[r2SCAN] La4Pa3ZrN8 (space group R-3m): mean atomic volume = 16.1 A^3/atom